crystal, space group, case, method, remark, result
ordered NbW₀.₅Mo₀.₅, "P4/mmm, No. 123", -, OFR2, -, density of states within about 0.4 eV of the Fermi level 0.695 states/eV per atom
1T-TiTe2, P-3m1, +1.5% shear strain between [1-100] and [11-20], r²SCAN+D3(BJ), -, mean distance to the nearest neighbour 2.754 Å; shortest distance from Ti to its first shell of neighbours 2.754 Å; longest distance from Ti to its first shell of neighbours 2.767 Å
Y₃Ru₂Cd, "P4/mmm, No. 123", -, PET-OMat-S (machine-learned potential), without LO-TO splitting, highest zone-center phonon frequency 200 cm⁻¹
Rb₂Cu₂SSe, "Amm2, No. 38", -, r2SCAN, without LO-TO splitting, highest zone-center phonon frequency 405 cm⁻¹
Ba₂La₂Ag₂SeS₅, "Cm, No. 8", -, r2SCAN, -, computed smallest direct gap 1.614 eV
uzonite (As₄S₅), -, at 2 GPa, HSE06+D3(BJ), -, computed band gap 2.06 eV
Ba₂Ca₂O₂SeTe, "P3m1, No. 156", -, optB88-vdW, -, computed band gap 2.13 eV
ScNi₅, "F4̄3m, No. 216", (111) in-plane biaxial strain of +1.6%, HSE06, -, computed band gap 0.00 eV
LaIrP, "I4₁md, No. 109", -, LDA, -, volume 19.8 Å³ per atom
CrB-type NbB, -, strained +1.5% in shear between [001] and [010], PBEsol, without LO-TO splitting, highest zone-center phonon frequency 623 cm⁻¹
SnGeSi2O8, C2/m, -, r2SCAN, -, bulk modulus 272 GPa
B₂CTe, "I4̄2d, No. 122", -, HSE06, -, computed band gap 0.93 eV